Simulation summary

Task: estimate the GGA-PBEsol result for rock-salt SnAs (space group #225) (remark: without LO-TO splitting).
Answer: highest optical phonon frequency at Γ 95 cm^-1

Task: estimate the rVV10 result for AsO2 (space group #229) (remark: without LO-TO splitting).
Answer: highest optical phonon frequency at Γ 495 cm^-1

Task: estimate the r²SCAN result for KSnH (space group Ama2) (-1% biaxial strain in the (001) plane) (remark: without LO-TO splitting).
Answer: highest optical phonon frequency at Γ 1538 cm^-1

Task: estimate the rVV10 result for tetradymite (Bi2Te2S) (-3% uniaxial strain along [11-20], other dimensions held) (remark: without LO-TO splitting).
Answer: highest optical phonon frequency at Γ 189 cm^-1